Simulation summary

1. (Sr, Ti)-codoped w-AlN with Sr on 8.33% and Ti on 8.33% of cation sites, cell and ions relaxed to zero stress, one Al40Sr4Ti4N48 SQS cell, single ferroelectric domain: r2SCAN+rVV10 (remark: this method missed its lab check) d33 7.0 pm/V, d31 -2.8 pm/V, d15 -3.7 pm/V, effective piezoelectric coefficient d33,f of a clamped film along c 4.94 pm/V
2. wurtzite Al0.83Sc0.17N with Y on 4.17% of the cation sites, stress-free, one quasi-random Al38Sc8Y2N48 cell, single domain: LDA (remark: the same calculation in r2SCAN+rVV10 missed its lab check) d33 14.0 pm/V, d31 -5.5 pm/V, d15 -3.6 pm/V, effective piezoelectric coefficient d33,f of a clamped film along c 8.40 pm/V
3. wz-GaN with a cation-site Dy concentration of 16.7%, cell and ions relaxed to zero stress, one Ga40Dy8N48 SQS cell, single ferroelectric domain: HSE06 (remark: the same calculation in r2SCAN+rVV10 missed its lab check) d33 6.7 pm/V, d31 -3.0 pm/V, d15 -3.9 pm/V, effective piezoelectric coefficient d33,f of a clamped film along c 4.31 pm/V
4. Pca2_1 ZrO2:(La,Gd) with 6.25% La and 6.25% Gd on the cation sublattice and 3.12% charge-compensating V_O on the O sublattice, fully relaxed, one Zr28La2Gd2O62 special quasirandom structure (SQS), single-domain, x_1 along the long axis and x_3 along P, with P referenced to fluorite: r2SCAN (remark: not checked against measurements; the polar phase is strongly distorted; uncertain, as one strain is very soft; functionals disagree widely) d33 0.6 pm/V